DFT results

Within DFT (PBEsol), ordered Ga0.4Al0.6N [C2/m] is found to have a shear modulus (VRH average) of 190.1 GPa, a Hill-averaged Young's modulus of 455.5 GPa, a VRH Poisson's ratio of 0.198, a longitudinal wave velocity of the polycrystalline aggregate of 9.566 km/s and a transverse acoustic velocity vT in polycrystalline form of 5.870 km/s.
Within HSE06 hybrid DFT, Cs2IBr3 [Cm] is found to have a shear modulus (VRH average) of 2.34 GPa, a Hill-averaged Young's modulus of 6.28 GPa, a VRH Poisson's ratio of 0.344, a longitudinal wave velocity of the polycrystalline aggregate of 1.704 km/s, a transverse acoustic velocity vT in polycrystalline form of 0.830 km/s and a Debye temperature from elastic constants of 74.57 K.